GW (G₀W₀@PBE) run on SnSi (space group F-43m) finished: calculated min. direct gap = 1.258 eV